Computed values

| Crystal | Symmetry | Case | Theory | Remark | Calculated energy gap [eV] | experimental value |
|---|---|---|---|---|---|---|
| As₄Ca₄FKNa₄O₁₆ | I-4 | - | r²SCAN | - | 4.61 | - |
| LaO₆Rh₃ | Cmmm | - | HSE06 | - | 0.00 | - |
| Al₄As₁₂Li₄Mg₁₂Si | I23 | - | HSE06 | - | 1.23 | - |
| Al₉Lu₂Rh₃ | Cmcm | - | r²SCAN | - | 0.00 | - |
| B₃NbO₁₃Ti₃ | R3 | - | DD-RSH-CAM with spin-orbit coupling | - | 5.12 | - |
| S₂Si | Pna2₁ | - | HSE06 | - | 4.20 | - |
| Tl2CuZnScSe4 | R3m | - | r²SCAN | - | 0.14 | - |
| N₃NbO₂Zr₂ | Cmc2₁ | - | r²SCAN | - | 1.63 | - |
| Be2Si3O8 | C2 | - | r²SCAN | - | 6.40 | - |
| HgMgSe₄Zn₂ | I-42m | - | DD-r2SCANH with spin-orbit coupling | - | 2.21 | - |
| BeNaP | P6₃/mmc | - | HSE06+D3 | - | 2.18 | - |
| Br₃I₃NbTl | R3 | start: HSE06 | G0W0@HSE06 with spin-orbit coupling | - | 1.71 | - |
| ordered Ge₀.₅Si₀.₅ | P6₃mc | - | r²SCAN | - | 0.74 | Ge0.5Si0.5 (alloy, amorphous): optical gap 1.43 eV (film, hydrogenated a-Si,Ge:H, about 50 at.% Ge, magnetron sputtered, Tauc plot) |
| GaZn₅ | P-6m2 | - | r²SCAN | - | 0.00 | - |
| F₁₂Li₃OS₂Ta₃ | Cc | - | r2SCANh | - | 4.34 | - |
| As₈Cl₈FGa₈Ge₂H₉ | P3m1 | - | HSE06 | - | 1.56 | - |
| AgZn2BO4 | I-42m | - | r²SCAN | - | 0.95 | - |
| Er₂HfS₅ | C2/m | - | r2SCAN+rVV10 | 4f levels left out | 1.63 | - |
| Li₂N₄SSi | I-4 | - | HSE06 | - | 5.02 | - |
| marcasite-type RuAs2 | Pnnm | - | HSE06 | - | 0.95 | optical gap 0.8 eV (300 K, direct, approximate) |
| BiO₃Zn | R3 | - | HSE06 | - | 1.47 | - |
| As₈Mg₁₁Sn | P-3m1 | - | HSE06 | - | 1.17 | - |
| P₂Se₃ | P2₁/c | - | HSE06 | - | 2.48 | - |
| InSbTe | Pnma | - | HSE06 | - | 1.06 | - |